{"compound": "the gas-phase protolysis SnCl4 + (CH3)3CNH2 → Sn((CH3)3CNH)Cl3 + HCl", "method": "PBE0-D3(BJ)//ωB97X-D3(BJ)", "ΔH of reaction at 298 K [kJ/mol]": 56.4}
{"compound": "alpha-quartz SiO2", "system": "Pb_Si, charge -1, spin 1/2, about C1 symmetry", "method": "PBEsol on HSE06 geometries", "total spin-up minus spin-down population of the O atoms [electrons]": 0.67, "total spin-up minus spin-down population of the Pb atoms [electrons]": 0.30, "total spin-up minus spin-down population of the Si atoms [electrons]": 0.02}
{"compound": "Ni monomer on Rh(100)", "method": "transition-state theory on r2SCAN+rVV10", "remark": "this method missed its lab check on barriers", "single-path hopping rate in the most favourable direction at 25 °C [s⁻¹]": 0.026, "single-path hopping rate in the most favourable direction at 100 °C [s⁻¹]": 18, "single-path hopping rate in the most favourable direction at 250 °C [s⁻¹]": 33000, "single-path hopping rate in the most favourable direction at 400 °C [s⁻¹]": 2.1e+06}
{"compound": "hexagonal GaN", "system": "Mg_Ga-Be_i complex, charge +1, Cs symmetry, local vibrational mode: the 7th highest of 8, mostly of atoms other than the defect's Be, in a phonon gap", "method": "r²SCAN", "remark": "its lab check passed, but had no case like this", "isotope shift of the harmonic wavenumber (²⁶Mg in place of ²⁴Mg at a Mg 2.26 Å from the defect's Be) [cm-1]": -4.1}
{"compound": "HfO2", "space_group": "Pca21", "system": "Mg on Hf's site next to Sc on Hf's site, charge 0, spin 1/2, about C1 symmetry, nucleus: O with 3 Hf at 2.05 to 2.26 Å, 2.48 Å from the atom with the most spin", "method": "r2SCAN on HSE06 geometries", "remark": "a lower, rearranged state exists; the electron may be partly the host's own; the sign means little, as η is near 1", "¹⁷O quadrupole coupling constant [MHz]": 2.19}
{"compound": "ordered Hf0.5Zr0.5O2", "space_group": "Pc, No. 7", "system": "Ga_Hf-Sc_Hf complex, polar orthorhombic phase, Hf and Zr in alternate (001) planes, charge -1, spin 1/2, about C1 symmetry, nucleus: Sc with 7 O at 2.05 to 2.41 Å, part of the defect, 2.41 Å from the atom with the most spin", "method": "DD-PBE0 on HSE06 geometries", "remark": "transition-metal guests' couplings missed their lab check; this charge is never the stable one", "isotropic ⁴⁵Sc hyperfine coupling constant A_iso [MHz]": -7.97, "⁴⁵Sc dipolar hyperfine coupling constant T (A_∥ = a_iso + 2T) [MHz]": 0.75}
{"compound": "ZrC", "space_group": "Fm-3m, No. 225", "system": "B bound to the C vacancy", "method": "r²SCAN", "remark": "not checked against measurements", "log10 of the vacancy-to-host-atom ratio at which half of the boron is trapped at 100 °C": -32.2, "log10 of the vacancy-to-host-atom ratio at which half of the boron is trapped at 400 °C": -17.6, "log10 of the vacancy-to-host-atom ratio at which half of the boron is trapped at 800 °C": -10.9}
{"compound": "In_3/c-TaN(100) (clean surface, distorted cubic substrate)", "system": "lowest flat-lying form", "method": "PBEsol", "remark": "a soft, vacancy-free slab, unlike the real crystal", "d_min(In-In) in the cluster [Å]": 3.15, "shortest interatomic distance to N in the surface [Å]": 2.37, "overall charge state of the cluster from Bader charge analysis [e]": 0.21, "net spin magnetisation of the cluster by Hirshfeld partitioning [μ_B]": 0.0, "metal–support adhesion energy of the whole cluster, with the free cluster held in its adsorbed shape (positive if bound) [eV]": 5.11}
{"compound": "amorphous gallium-zinc oxide (5:1 Ga:Zn)", "system": "Ga atom (bonded to 4 O; 3.74 Å from the defect) at an O vacancy (charge +2; the missing O was bonded to 3 Ga; nearest metals Ga at 1.6 Å, Ga at 2.2 Å, Ga at 2.6 Å, Ga at 3.3 Å and Ga at 3.4 Å)", "method": "r²SCAN", "remark": "not checked against measurements; a learned potential made the glass; includes a lasting rearrangement of the glass; without the cell's charged background, about 0.2 eV higher per unit of positive charge; with the core hole its sign may differ", "initial-state gallium 1s core-electron binding energy minus its mean value in the film without defects [eV]": 0.27, "Ga 1s binding energy shift in the initial-state approximation, relative to the same atom without the defect [eV]": 0.08}
{"compound": "β-Ga2O3", "space_group": "C2/m, No. 12", "system": "F_O-Fe_Ga complex, charge +1, spin 5/2, on the O site with 3 Ga at a mean 1.91 Å and the Ga site with 6 O at a mean 2.00 Å, about C1 symmetry, nucleus: F with 2 Ga at 1.92 to 2.20 Å and 1 Fe at 2.19 Å, part of the defect, 2.19 Å from the atom with the most spin", "method": "HSE06", "remark": "in a test radical the isotropic part was over 25% off the all-electron value", "¹⁹F isotropic hyperfine interaction A_iso [MHz]": 46.9, "¹⁹F dipolar hyperfine coupling T (A∥ = A_iso + 2T) [MHz]": 15.1}
{"compound": "reactant complex of the gas-phase ligand exchange PtH(MeCp)(CH3)2 + AlH3 → PtH2(MeCp)(CH3) + AlH2(CH3)", "system": "singlet", "method": "r2SCAN-D4//ωB97X-D3(BJ)", "remark": "not checked against measurements", "enthalpy at 298 K with respect to the infinitely separated reactants [kJ/mol]": -64.5}
{"compound": "diamond cubic Si", "space_group": "Fd-3m", "system": "Al on Si's site next to Bi on Si's site, in its lowest form at each charge", "method": "DD-r2SCAN", "algebraically smallest eigenvalue of P_ij, the elastic dipole tensor, in the 0 charge state (positive if the crystal expands) [eV]": 11.3, "second-largest principal component of the elastic dipole tensor for charge state 0 (positive if the defect expands the lattice) [eV]": 12.5, "largest principal value of the elastic dipole tensor in charge state 0 (positive for lattice expansion) [eV]": 12.5}
{"compound": "C interstitial near the 4H-SiC(11-20)/nitrided SiO2 interface", "system": "7.3 Å into the 4H-SiC from interface 2, bonded to 1 C + 2 Si at charge +2, bonded to 1 C + 3 Si at charge -2", "method": "TASK", "remark": "one site in one model; shallow levels aren't counted", "lowest-formation-energy charge state with the Fermi level at the valence band edge of 4H-SiC [e]": 2, "stable charge state for E_F at the 4H-SiC conduction band minimum [e]": -2}
{"compound": "clean Cu2O(111) surface", "system": "N atom (in C8H21N2Si; bonded to 2 C and Si, and to Cu of the surface) of reacted SiH2(NEt2)2 (split into C8H21N2Si (on Cu and O) and H (on Cu)), coverage 0.81 per nm²", "method": "r2SCAN ΔSCF on r2SCAN+rVV10 geometries", "remark": "its lab check passed, but had no case like this; another termination may be more stable; the surface is metastable, as it has a lower form; includes a rearrangement of the slab; other products may be lower", "N 1s BE (vs. E_vac of the adsorbate-free surface, one-point calibration to experiment) [eV]": 404.83}
{"compound": "clean AlN(10-10) surface", "system": "reaction AsH3(g) → AsH2* + H* (dissociative adsorption; AsH2 goes to the Al atom and H to the N atom) at two bonded surface atoms (bare Al and bare N), 1.23 nm² cell", "method": "r2SCAN+rVV10", "remark": "charges from the smooth valence density", "Σq_Bader over the gas-derived atoms at the TS [e]": -0.11, "total atomic charge from Bader analysis of the atoms that came from the gas, products adsorbed [e]": -0.28}
{"compound": "a-SiO2-coated a-InGaZnO4 (model structure 2)", "system": "Ga atom (bonded to 4 O at 1.80 to 1.89 Å; 3.4 Å from the defect's centre; 3.4 Å into the amorphous InGaZnO4 from the interface) at an O vacancy with added F (charge +1; 4.0 Å into the amorphous InGaZnO4 from the interface) in a stack", "method": "HSE06", "remark": "one small model of the interface; includes a wider rearrangement of the stack; atoms move off their sites", "IAO partial charge on Ga in the ground state [e]": 1.09}